DFT results

Formula  Symmetry  Case  Functional  Average Be–N bond length over 3 bonds to the defect Be [Å]
wurtzite GaN  P6_3mc  Be-S pair (Be(Ga)–S(N)), charge 0, Cs symmetry  PBEsol at r2SCAN's lattice  1.758
wurtzite AlN  P6_3mc  Be-vacancy pair (Be(Al)–V(N)), charge 0, Cs symmetry  HSE06 at r2SCAN's lattice  1.715